{"compound": "NiY2F8", "space_group": "C2/m", "method": "r2SCAN+U", "largest sphere-integrated spin magnetic moment [μ_B]": 1.74}